At the HSE06 level, the manganese interstitial in 3C-SiC (charge state +1) shows an on-site force constant of Mn (in any direction) of 38.2 eV/Å².